| formula | symmetry | system | method | remark | result |
|---|---|---|---|---|---|
| amorphous InZnO_x (In/Zn = 1/1) | - | Zn atom (bonded to 4 O; to 5 O without the defect; 2.57 Å from the defect) at an O vacancy (charge 0; the missing O was bonded to 2 In and 3 Zn; nearest metals Zn at 1.7 Å, In at 2.0 Å, Zn at 2.2 Å, Zn at 2.6 Å and In at 2.6 Å) | r²SCAN | such values missed their lab check; a learned potential made the glass; the sign means little, as η is near 1 | C_Q (e²qQ/h) of ⁶⁷Zn 27.8 MHz; electric field gradient asymmetry parameter 0.91 |
| 4H-SiC | P63mc | B on Si's site next to a vacancy of Si, on the hexagonal site of Si and the hexagonal site of Si, net spin 1 μB at charge 0 and 0 μB at charge -1 | HISS | the same atoms are lower as another defect; may be a broken-symmetry spin state; the spin is unsure | total mass-weighted distortion ΔQ (0/-1) 1.49 amu^½ Å; ΔR_max between charge states 0 and -1 0.24 angstrom |